Formula, Symmetry, Case, Method, Remark, Result
nickel monosilicide (NiSi), Pnma, "Si randomly substituted for Ni, mean over directions with stationary atoms, defect-to-lattice-site ratio 12.0:100, or 24% of the nickel positions", r2SCAN + Kubo-Greenwood on PBEsol geometries, "not checked against measurements; many defects may have changed form on relaxing; a cell changed shape, which a film might not allow", residual resistivity 86.6 μΩ cm; residual resistivity per defect concentration 7.2 μΩ cm per % of sites
"CH₃CH₂CH₂* -> CH₃CHCH₂* + H* on PtSi(011) with Si termination, in the b < a < c setting", -, -, harmonic transition-state theory on rev-vdW-DF2, this method missed its lab check on barriers, "log10 of the forward rate constant in s⁻¹ (200 °C) 0.8; log10 of the forward rate constant in s⁻¹ (300 °C) 2.9; log10 of the forward rate constant in s⁻¹ (400 °C) 4.4; log10 of the backward rate constant in s⁻¹ (300 °C, per site at unit coverages) 1.7"
gas-phase reaction VMeCl3 → VCl3 + Me, -, -, CCSD(T)//PBE0-D3(BJ), the program warned about an electronic state, bond dissociation enthalpy at 298 K 198.4 kJ/mol
gaseous MnBr3, -, name: manganese tribromide, ωB97X-D3(BJ), -, zero-point energy 0.071 eV
gaseous ReO(OH)⁻, -, "doublet, anion of: hydroxooxorhenium", ωB97X-D3(BJ), -, harmonic wavenumber (mode 1 of 6 in ascending order) 125 cm-1; harmonic wavenumber (mode 2 of 6 in ascending order) 262 cm-1; harmonic wavenumber (mode 3 of 6 in ascending order) 364 cm-1; harmonic wavenumber (mode 4 of 6 in ascending order) 637 cm-1; harmonic wavenumber (mode 5 of 6 in ascending order) 1017 cm-1; harmonic wavenumber (mode 6 of 6 in ascending order) 3983 cm-1
"(Be, Zr)-codoped w-GaN with Be on 16.7% and Zr on 16.7% of cation sites", -, "no applied stress, one SQS realization with cell contents Ga₃₂Be₈Zr₈N₄₈", r2SCAN+rVV10, this method missed its lab check, optical permittivity perpendicular to c 5.92; optical permittivity along c 6.06
the reaction H2O* → OH* + H* on Si-terminated tetragonal WSi2(112), -, -, RPBE//rev-vdW-DF2, not checked against measurements, reaction energy (each species adsorbed separately) -1.53 eV
an NbOI2-type monolayer of NbOCl2, -, "at +1% biaxial strain, uniform polarization reversal at fixed lattice, s is the path length over all atoms", r2SCAN+rVV10, not checked against measurements, polar displacement of the metals along the metal-oxygen chain axis at s = 0.04 Å 0.14 Å; polar displacement of the metals along the metal-oxygen chain axis at s = 0.11 Å 0.11 Å; polar displacement of the metals along the metal-oxygen chain axis at s = 0.17 Å 0.07 Å; polar displacement of the metals along the metal-oxygen chain axis at s = 0.25 Å 0.02 Å; polar displacement of the metals along the metal-oxygen chain axis at s = 0.33 Å 0.00 Å